Task: estimate the DFT-PBEsol result for fluorite-type strontium difluoride (+1.2% biaxial strain in the (110) plane).
Answer: volumetric mass density 4.290 g/cm3, nearest-neighbor distance averaged over all atoms 2.497 Å, min. F–1NN distance 2.497 Å, longest F–neighbour distance in the first coordination sphere 2.521 Å and out-of-plane strain normal to (110) -1.027 %
Experiment gives unstrained SrF2 (Fm-3m) a density of 4.295 g/cm³ (220 K).

Q: What does DFT-PBE give for trigonal Hf2Zr3NbN6 (P3m1, no. 156)?
A: The volumetric mass density is 9.521 g/cm3, the nearest-neighbor distance averaged over all atoms is 2.260 Å, the unit cell dimension a is 3.142 Å, the unit cell dimension c is 16.48 Å and the ⟨d_NN⟩ (Nb site, 6-fold coordination) is 2.241 Å.

Q: What does DFT-r2SCAN give for trigonal Ga2BSbAs2 (P3m1, no. 156)?
A: The volumetric mass density is 5.497 g/cm3, the nearest-neighbor distance averaged over all atoms is 2.298 Å, the unit cell dimension a is 3.904 Å, the unit cell dimension c is 9.654 Å and the ⟨d_NN⟩ (B site, 4-fold coordination) is 2.299 Å.

Task: estimate the DFT-r2SCAN result for cubic Mg3Y2P4 (P-43m, no. 215).
Answer: volumetric mass density 2.583 g/cm3, nearest-neighbor distance averaged over all atoms 2.654 Å, unit cell dimension a 6.221 Å and ⟨d_NN⟩ (P site, 5-fold coordination) 2.680 Å

Q: What does r²SCAN+rVV10 give for trigonal ScBN2 (P3m1, no. 156)?
A: The volumetric mass density is 3.338 g/cm3, the nearest-neighbor distance averaged over all atoms is 1.774 Å, the unit cell dimension a is 2.827 Å, the unit cell dimension c is 6.021 Å and the ⟨d_NN⟩ (Sc site, 3-fold coordination) is 1.910 Å.

Task: estimate the DFT-r2SCAN result for monoclinic PbZn2SeTe2 (Cm, no. 8).
Answer: volumetric mass density 6.038 g/cm3, nearest-neighbor distance averaged over all atoms 2.637 Å, unit cell dimension a 15.98 Å, cell length b 4.354 Å, unit cell dimension c 10.71 Å and β (conventional cell) 97.23 degrees

Q: What does DFT-r2SCAN give for monoclinic SnSi3 (C2, no. 5)?
A: The volumetric mass density is 3.963 g/cm3, the nearest-neighbor distance averaged over all atoms is 2.421 Å, the unit cell dimension a is 9.749 Å, the cell length b is 7.006 Å, the unit cell dimension c is 6.933 Å and the β (conventional cell) is 134.1 degrees.

Task: estimate the DFT-PBE result for cubic Be5Pd (F-43m, no. 216).
Answer: volumetric mass density 4.695 g/cm3, nearest-neighbor distance averaged over all atoms 2.235 Å, unit cell dimension a 5.984 Å and ⟨d_NN⟩ (Pd site, 16-fold coordination) 2.509 Å
In the lab, it shows a = 5.982 Å (C15b, ordered). In the lab, Be5Pd (phase not stated) shows a density of 4.67 g/cm³ (X-ray density).

Q: What does PBE+D3(BJ) give for WZrS2Te2 (Pm)?
A: The volumetric mass density is 7.032 g/cm3, the nearest-neighbor distance averaged over all atoms is 2.585 Å, the unit cell dimension a is 6.158 Å, the cell length b is 3.400 Å, the unit cell dimension c is 13.49 Å and the β (conventional cell) is 96.40 degrees.

Q: What does DFT-PBEsol give for TaSiC2 (R3m)?
A: The volumetric mass density is 7.961 g/cm3, the nearest-neighbor distance averaged over all atoms is 1.955 Å, the unit cell dimension a is 3.188 Å, the unit cell dimension c is 16.57 Å and the ⟨d_NN⟩ (Ta site, 4-fold coordination) is 2.072 Å.

Task: estimate the DFT-PBEsol result for tetragonal W3Ti2 (I4/mmm, no. 139).
Answer: volumetric mass density 13.59 g/cm3, nearest-neighbor distance averaged over all atoms 2.704 Å, unit cell dimension a 3.150 Å, unit cell dimension c 15.95 Å and ⟨d_NN⟩ (Ti site, 8-fold coordination) 2.772 Å

Task: estimate the DFT-PBE result for β-trigermanium tetranitride.
Answer: volumetric mass density 5.105 g/cm3, nearest-neighbor distance averaged over all atoms 1.854 Å, unit cell dimension a 8.128 Å, unit cell dimension c 3.114 Å and shortest Ge–X distance (X any atom) 1.852 Å
Measurements on it find a = 8.038, c = 3.074 Å (β). Measurements on Ge3N4 (phase not stated) find a density of 5.25 g/cm³ (300 K).

Q: What does DFT-PBEsol give for In (Fm-3m)?
A: The volumetric mass density is 7.445 g/cm3, the nearest-neighbor distance averaged over all atoms is 3.309 Å, the unit cell dimension a is 4.679 Å and the ⟨d_NN⟩ (In site, 12-fold coordination) is 3.309 Å.
In experiments on In (I4/mmm), the density is 7.2 g/cm³.

Task: estimate the DFT-PBEsol result for cubic Ta3SiGe4 (P-43m, no. 215).
Answer: volumetric mass density 7.530 g/cm3, nearest-neighbor distance averaged over all atoms 2.445 Å, unit cell dimension a 5.748 Å and ⟨d_NN⟩ (Ta site, 4-fold coordination) 2.521 Å

Q: What does DFT-PBEsol give for rhombohedral Zr3Si3N8 (R3, no. 146)?
A: The volumetric mass density is 4.781 g/cm3, the nearest-neighbor distance averaged over all atoms is 1.810 Å, the unit cell dimension a is 9.186 Å, the unit cell dimension c is 6.701 Å and the ⟨d_NN⟩ (Zr site, 4-fold coordination) is 2.103 Å.

Task: estimate the DFT-PBE result for Heusler Co2MnGa (Fm-3m, no. 225) (-0.75% uniaxial strain along [110]).
Answer: volumetric mass density 8.651 g/cm3, nearest-neighbor distance averaged over all atoms 2.468 Å, min. Ga–1NN distance 2.468 Å, longest Ga–neighbour distance in the first coordination sphere 2.477 Å and strain averaged over the two transverse directions 0.235 %

Task: estimate the DFT-PBE result for SrAl2PbO6 (P4/mmm).
Answer: volumetric mass density 6.619 g/cm3, nearest-neighbor distance averaged over all atoms 2.065 Å, unit cell dimension a 3.827 Å, unit cell dimension c 7.620 Å and ⟨d_NN⟩ (Pb site, 12-fold coordination) 2.682 Å

Q: What does DFT-PBEsol give for GdFeInO4 (I4mm)?
A: The volumetric mass density is 7.611 g/cm3, the nearest-neighbor distance averaged over all atoms is 2.070 Å, the unit cell dimension a is 3.817 Å, the unit cell dimension c is 11.74 Å and the ⟨d_NN⟩ (Fe site, 4-fold coordination) is 1.909 Å.

Q: What does DFT-PBE give for monoclinic HgAl5 (P2/m, no. 10)?
A: The volumetric mass density is 5.165 g/cm3, the nearest-neighbor distance averaged over all atoms is 2.820 Å, the unit cell dimension a is 5.068 Å, the cell length b is 2.966 Å, the unit cell dimension c is 7.191 Å and the β (conventional cell) is 93.79 degrees.

Q: What does rev-vdW-DF2 give for triclinic Ge4SSe3 (P-1, no. 2)?
A: The volumetric mass density is 5.099 g/cm3, the nearest-neighbor distance averaged over all atoms is 2.525 Å, the unit cell dimension a is 5.804 Å, the cell length b is 5.806 Å and the unit cell dimension c is 11.55 Å.

Task: estimate the PBE+D3(BJ) result for hexagonal SnMoS2Se2 (P-6m2, no. 187).
Answer: volumetric mass density 5.837 g/cm3, nearest-neighbor distance averaged over all atoms 2.568 Å, unit cell dimension a 3.438 Å, unit cell dimension c 12.14 Å and ⟨d_NN⟩ (Sn site, 6-fold coordination) 2.572 Å

Q: What does DFT-r2SCAN give for monoclinic Al5PAs4 (Cm, no. 8)?
A: The volumetric mass density is 3.453 g/cm3, the nearest-neighbor distance averaged over all atoms is 2.425 Å, the unit cell dimension a is 13.22 Å, the cell length b is 3.988 Å, the unit cell dimension c is 9.762 Å and the β (conventional cell) is 119.5 degrees.

Task: estimate the DFT-PBE result for NaGe (Fd-3m).
Answer: volumetric mass density 3.593 g/cm3, nearest-neighbor distance averaged over all atoms 3.062 Å, unit cell dimension a 7.071 Å and ⟨d_NN⟩ (Ge site, 8-fold coordination) 3.062 Å
In experiments on NaGe (monoclinic, P21/c), the density is 3.09 g/cm³.

Task: estimate the DFT-PBEsol result for Ga3AlN2As2 (Cm).
Answer: volumetric mass density 5.186 g/cm3, nearest-neighbor distance averaged over all atoms 2.073 Å, unit cell dimension a 12.20 Å, cell length b 3.569 Å, unit cell dimension c 6.182 Å and β (conventional cell) 99.76 degrees